- thallium vanadium fluoride TlVF8 (Amm2, #38): rSCAN electron effective mass 0.59 m_e
- AgCdPS4 (I-4, #82): DFT (LDA) electron effective mass 0.28 m_e
- zinc-blende BeS (F-43m), -2% biaxial strain in the (001) plane: TPSS electron effective mass 0.35 m_e
- C10H4N2S2 (P-1), at 2 GPa: HSE06+D3(BJ) electron effective mass 1.76 m_e
- MgZn3Cd2S2Se4 (Cm): DFT (r2SCAN) electron effective mass 0.15 m_e
- 6H-Ba3SrTa2O9, (0001) in-plane biaxial strain of +1.6%: DFT (r2SCAN) electron effective mass 1.19 m_e
- Mg2Y2O5 (P63/mmc), on the lattice of Mg2Sc2O5: SCAN electron effective mass 0.57 m_e
- InGa5Te3Se3 (Cm, #8), (001) in-plane biaxial strain of -0.5%: rev-vdW-DF2 electron effective mass 0.14 m_e
- Au2AlBSe4 (I-4, #82): r2SCAN+D3(BJ) electron effective mass 0.10 m_e
- Ag2VPO6 (C2/m), +1% biaxial strain in the (100) plane: DFT (r2SCAN) (remark: doubtful) electron effective mass 4.09 m_e
- thallium gallium fluoride TlGaF6 (R-3, #148), (0001) in-plane biaxial strain of +3%: GLLB-SC electron effective mass 0.65 m_e
- sodium gold gallium fluoride Na2AuGaF6 (C2/m, #12), constrained to the Ag2AuGaF6 lattice: HLE17 electron effective mass 0.87 m_e